DFT results

hexagonal MgZn [P6₃/mmc, no. 194] / DFT (LDA) / calculated electronic band gap 0.00 eV; vs experiment: MgZn (phase not stated): band gap = 0 eV (metallic, no gap)
orthorhombic K₂SbNbO₆ [Pmm2, no. 25], under biaxial strain of -3% in the (100) plane, other dimensions fixed / PBE0@PBE / calculated electronic band gap 3.83 eV